DFT results

When Fe7 Mn1 in No. 65 is calculated with r²SCAN, the magnetic moment is 2.80 Bohr magnetons per atom. We ran HSE06 on Hf4NbC2N3 in I4mm and found that its DOS near E_F (about ±0.2 eV) is 0.273 states/eV per atom. When Cl4 Cu2 Zn1 in No. 121 is calculated with PET-OMat-S (machine-learned potential), the c44 is 14.60 GPa, the ν_H is 0.309, the longitudinal wave velocity of the polycrystalline aggregate is 3.179 km/s, the transverse wave speed c_T in a polycrystalline solid is 1.671 km/s and the Θ_D (elastic) is 196.7 K. We ran r²SCAN on the (100) surface of Ta2Ru5As in Pbam (13.5 Å film) and found that its DOS near E_F (about ±0.2 eV) is 0.557 states/eV per atom. We ran HSE06 on a (110)-oriented Au1 Mg3 Zn2 surface in No. 123 (9.3 Å thick film) and found that its calculated band gap is 0.00 eV. When Ag1 Ni1 Se3 in No. 12 is calculated with MACE-MPA-0 (machine-learned potential), the arithmetic mean of the Voigt and Reuss shear moduli is 15.45 GPa, the Young's modulus (Voigt–Reuss–Hill average) is 43.22 GPa, the ν_H is 0.399, the longitudinal wave velocity of the polycrystalline aggregate is 3.741 km/s, the transverse wave speed c_T in a polycrystalline solid is 1.537 km/s and the Θ_D (elastic) is 189.3 K. When a (11-20)-oriented Al2 Ga1 Ge1 La2 surface in No. 187 (8.6 Å thick film) is calculated with PBEsol, the calculated band gap is 0.00 eV. We ran HSE06 on a (001)-oriented C3 Mn1 Sc3 surface in No. 63 (4.7 Å thick film) and found that its calculated band gap is 0.00 eV.